Computed values

[rev-vdW-DF2] Heusler NbRu₂Al, copper-on-aluminum substitution (CuAl), substituted fraction x = 1/8: N(E) within ~0.4 eV of E_F = 0.396 states/eV per atom